Calculated properties

| formula | space group | case | theory | remark | lattice thermal conductivity at 300 K (free paths limited by boundaries to 20 nm) [W/(m K)] | lattice thermal conductivity at 300 K (free paths limited by boundaries to 100 nm) [W/(m K)] | lattice thermal conductivity at 300 K (free paths limited by boundaries to 1000 nm) [W/(m K)] |
|---|---|---|---|---|---|---|---|
| 3C-carborundum | F-43m | Cu_Si center, 1 × 10^20 defects per cm^3, each with charge -1 and 2 unpaired electrons, no phonon scattering by free carriers | PBEsol (partly with r2SCAN force constants) + T-matrix and Boltzmann transport | the same calculation in r2SCAN missed its lab check on dopants that give free carriers; the defect's scattering is probably a little low; leaves out scattering by the defect's spin or reorientation; may not be converged in the phonon mesh; rough, as its electronic state depends on the k-points; sensitive to a small gap between the defect's levels | 26.8 | 51.7 | 70.5 |